Compound, Case, Method, Remark, Result
fluorine incorporated in place of oxygen in the amorphous InGaZnO4 network, "O site with Ga–O = 1.83 Å and In–O = 2.11, 2.18, 2.27 Å before defect formation", r2SCAN, a learned potential made the glass; not checked against measurements; one site in one model, "ΔE for filling V_O with ½F2 (q = 0 → +1, E_F = E_CBM, negative if favorable) -4.86 eV; ΔE for filling V_O with ½F2 (q = +2 → +1, E_F = E_CBM, negative if favorable) -4.98 eV"
amorphous SiO2 with 4.1 OH per nm², "band of the O-H stretch of hydrogen-bonded OH bonded to Si (one mode per cell) at the reacting site after the step O-H* + SiPh(OMe)3 → O-SiPh(OMe)2* + MeOH, 1.5 nm² cell", PBEsol, "one small patch, and a learned potential made the glass; the product may have lower forms", mean internuclear distance r of the bonds taking part in the stretch 0.994 Å